low quartz (O₂Si), Pt incorporated on the Si sublattice | DD-RSH-CAM (remark: a further charge may be stable; the carriers may be the host's own; a charge may not be stable) | highest stable defect charge state: 2 e
alpha-Al2O3 (R-3c), F on O's site, charge 0, spin 1/2, about C2 symmetry, nucleus: O with 4 Al at 1.86 to 1.99 Å, 1.89 Å from the atom with the most spin, mean of 2 alike | HSE06 (remark: this charge is never the stable one) | ¹⁷O hyperfine coupling (Axx + Ayy + Azz)/3: -41.1 MHz | ¹⁷O axial hyperfine parameter b with A∥ = a + 2b: -1.97 MHz | CQ(¹⁷O): 2.39 MHz | quadrupole asymmetry parameter: 0.57 | site spin magnetisation (Voronoi-cell integration): 0.019 electrons | integrated s spin density inside the atomic PAW sphere: 0.004 electrons
α-Ga2O3 (R-3c), Pb on Ga's site | HSE06 (remark: spin-orbit coupling matters here, and is left out; the host's gap may be too narrow; this method missed its lab check) | E(+1/−1) - E_VBM: 3.59 eV | E_CBM - E(+1/−1): 1.05 eV
freestanding (001)-oriented HfO₂ thin film 4 cation layers thick, cut from the ferroelectric orthorhombic Pca2_1 phase, polar axis c, with 1 × (F⁻ added on the positive face and O replaced by F on the negative face) per 26 Å² cell | LDA on r2SCAN+rVV10 geometries (remark: not checked against measurements) | specific surface energy (mean of both faces, relative to the crystal and free HF and H2O at 0 K): 1.24 J/m^2 | ΔE vs. bulk m-phase (P21/c) and free HF and H₂O at 0 K: 553.3 meV per cation | polymorph energy of the bulk from which the slab was cut, measured from the monoclinic (P21/c) bulk: 48.6 meV per cation | vacuum level difference between the polar faces (positive minus negative): -1.02 eV
monoclinic (P21/c) HfO2 with C on 6.25% of the cation sites, stress-free, one quasi-random Hf30C2O64 cell | LDA | tr(ε^S)/3 (static, relative): 16.3 | smallest principal value of εr^S (static): 14.3 | intermediate principal static dielectric constant at constant strain: 16.9 | largest principal low-frequency dielectric constant, clamped (fixed strain): 17.6
elementary step HI(ads) + Cl(ads) → HCl(ads) + I(ads) on Ru(0001) | optB88-vdW//rev-vdW-DF2 (remark: the same calculation in rev-vdW-DF2 missed its lab check; a lower minimum lies just before the saddle) | Ea relative to separately adsorbed reactants: 0.08 eV
cyclo[CCCH(O)CHCHCH] surface species on molybdenum (110) | optB88-vdW//rev-vdW-DF2 (remark: the same calculation in rev-vdW-DF2 missed its lab check) | formation energy referenced to gas-phase H₂O, CH₄ and H₂: 4.97 eV
rock-salt YAs (Fm-3m) | PBEsol | a-axis lattice constant: 5.748 Å [lab value: a = 5.796 Å (NaCl structure)]
gas-phase reaction SnCl2(py) → SnCl2 + pyridine, py: pyridine | PBE0-D3(BJ) (remark: not checked against measurements) | bond strength as the dissociation enthalpy at T = 298 K: 97.6 kJ mol⁻¹ | entropy of reaction, ΔS_rxn (T = 298 K, P = 1 bar): 157 J/(mol K)
monoclinic InGaZnO₄ (indium gallium zinc oxide) (P2/m), Zn monovacancy adjacent to N incorporated on the O sublattice, Ga and Zn ordered in rows, charge -2, spin 1/2, on the O site with 2 Ga and 2 Zn at a mean 2.03 Å, about Cs symmetry, nucleus: N with 2 Ga at 1.90 Å and 1 Zn at 1.95 Å, part of the defect and with the most spin | HSE06 | ¹⁴N isotropic hyperfine coupling constant: 35.0 MHz | axial part b of the ¹⁴N hyperfine interaction (A∥ = a_iso + 2b): 41.6 MHz | e²Qq/h (¹⁴N): 4.22 MHz | quadrupole asymmetry parameter: 0.27 | site spin magnetisation (Voronoi-cell integration): 0.908 electrons | integrated s spin density inside the atomic PAW sphere: 0.024 electrons
an O vacancy in amorphous In-Ga oxide (In:Ga = 2:1), 180-atom sample no. 2, Fermi level at the conduction band minimum, against ½O2 | HSE06 (relaxed in HSE06) (remark: a learned potential made the glass; not checked against measurements) | site-minimum formation energy, charge +2: 1.70 eV | site-minimum formation energy, charge 0: 2.67 eV
the aqueous cleavage of the Si-N bond of Si(NH2)F2-NH2 (a cluster model of silicon nitride) by water, 3 further explicit waters, in pure water, associative path | ωB97M-V/C-PCM//B3LYP-D4 (remark: this method missed its lab check; in ωB97M-V/SMD it lies below a neighboring minimum, so is no barrier from that side) | ΔG‡(TS1) vs. separated reactants (Si–O formation, 25 °C): 36.4 kJ mol⁻¹ | relative Gibbs energy of TS2 (hydrogen transfer, 25 °C, separated reactants as zero): 41.2 kJ mol⁻¹ | ΔG‡ of TS3 (step with 2 H transfers) with respect to the separated reactants at 25 °C: 41.0 kJ mol⁻¹
wet-etch step in which aqueous HF₂⁻ breaks the Si-H bond of SiGe (modeled as the cluster Si(GeH₃)₂F-H), 3 further explicit waters, etchant at 1 mol/L, associative path | r2SCAN-D4/SMD//B3LYP-D4 (remark: this method missed its lab check; B3LYP-D4 and ωB97M-V disagree, so the saddle may be misplaced) | activation free energy at 25 °C (largest rise from the reactants or any earlier minimum): 43.1 kJ mol⁻¹ | log10 of the pseudo-first-order Eyring rate constant per bond in s⁻¹ at 25 °C and 1 mol/L etchant: 5.2
ZrO₂:Cd (9.38 cat%) in the monoclinic P21/c phase with compensating V_O on 4.69% of sites, stress-free, one quasi-random Zr29Cd3O61 cell | LDA (remark: not checked against measurements) | mean optical dielectric constant: 5.19
Si (Fd-3m) with In on 1.56% of the Si sites (7.7×10²⁰ cm⁻³), periodic array of neutral dopants, at the undoped r2SCAN lattice, no spin-orbit coupling | HSE06 on r2SCAN geometries (remark: this method missed its lab check) | optical hole mass with EF shifted rigidly in the undoped host bands to give the same hole count: 0.370 m_e | unscreened plasmon energy of the undoped host at matched hole density in the rigid-band approximation (RBA): 1.70 eV
hexagonal GaN (gallium nitride) (P6₃mc), wurtzite structure, in biaxial tension in (0001), equal strains in the plane, free along its normal | r2SCAN | stored elastic energy when biaxially strained by 0.8%: 1.9 meV per atom | stored elastic energy when biaxially strained by 2%: 11.9 meV per atom | stored elastic energy when biaxially strained by 4%: 46.1 meV per atom | stored elastic energy when biaxially strained by 6%: 99.0 meV per atom | stored elastic energy when biaxially strained by 8%: 167.5 meV per atom | stored elastic energy when biaxially strained by 10%: 248.4 meV per atom